First-principles data

Compound; Space group; System; Theory; Remark; Result
In2O3 etching by aqueous HF2⁻ plus NH4⁺ (cluster In(OH)2(H2O)-OIn(OH)2(H2O), In-O bond broken); -; extra explicit H2O: 3, etchant: 1 mol/L, preassociated, pathway: metal binds incoming ligand first; r2SCAN-D4/SMD//B3LYP-D4; "this method missed its lab check; includes the metal's uptake of water; the metal may hold too few waters; forms with a further bridge, which can be much lower, were left out"; "Gibbs energy of the reactant complex relative to the separated reactants (25 °C) -71.1 kJ/mol; Gibbs energy of the first transition state relative to the separated reactants (In-F forms, 25 °C) -67.4 kJ/mol; Gibbs energy of the intermediate relative to the separated reactants (with the bond whole and a new group other than water on the metal, 25 °C) -92.3 kJ/mol; Gibbs energy of the product complex relative to the separated reactants (25 °C) -43.5 kJ/mol"
Hf2Si; I4/mcm, no. 140; Cl substitutional on Si (Cl_Si); r2SCAN + defect scattering theory; not checked against measurements; "residual resistivity in the dilute limit (averaged over directions) 16.0 μΩ cm per at.%; residual resistivity in the dilute limit (along a) 17.6 μΩ cm per at.%; residual resistivity in the dilute limit (along c) 13.0 μΩ cm per at.%"
clean Cu(111); -; "(cyclopentadienyl)tris(dimethylamido)hafnium adsorbed on a full inhibitor layer of diethyl sulfide (bound by Et2S → C4H9S* + ½ H2; 2.7 per nm²), less one molecule per cell,, surface cell area 1.48 nm², p = 10 Pa"; transition-state theory on r2SCAN+rVV10; "not checked against measurements; with estimated vibrations"; log10 of the equilibrium fractional coverage by the intact molecule, ignoring reactions (250 °C) -6.6
transition state of the gas-phase ligand exchange Ni(CH2CHCH2)Cp + SiH2Cl2 → NiCpCl + SiH2ClCH2CHCH2; -; along the triplet reaction coordinate; ωB97X-D3(BJ); -; net spin population on the first reactant's atoms 1.88
clean CoSi2(111) surface with Si–Co–Si trilayer termination; -; C atom (bonded to 2 O, and to Co of the surface) of intact adsorbed CO2, adsorbed at an areal density of 0.91/nm²; RPBE ΔSCF on r2SCAN+rVV10 geometries; its lab check passed, but had no case like this; core-level C 1s binding energy (from the Fermi level, calibrated to one measured line) 286.49 eV
nitrogen substituting for oxygen in amorphous indium gallium zinc oxide (In:Ga:Zn = 10:1:1); -; -; r²SCAN; "a learned potential made the glass; not checked against measurements, and a related check on crystals missed"; "standard deviation over sites of the transition level (+1/-1) 0.28 eV; standard deviation over sites of the transition level above valence band (+1/-1) 0.29 eV"
a-HfO2 (6.7 OH/nm²); -; "(cyclopentadienyl)tris(dimethylamido)hafnium adsorbed on a full inhibitor layer of pyrrole (bound by pyrrole + OH* → C4H4N* + H2O; 3.3 per nm²), less one molecule per cell,, surface cell area 1.19 nm², p = 10 Pa"; transition-state theory on rev-vdW-DF2//r2SCAN+rVV10; "not checked against measurements; one patch of a glass that a learned potential made; with estimated vibrations"; log10 of the equilibrium fractional coverage by the intact molecule, ignoring reactions (250 °C) -4.2
isolated neutral B–Cl atom pair; -; pair energy minus the sum of the isolated-atom energies, lowest state found; scalar-relativistic r2SCAN; not checked against measurements; "interaction energy (1.3 Å apart) -1.005 eV; interaction energy (1.4 Å apart) -3.314 eV"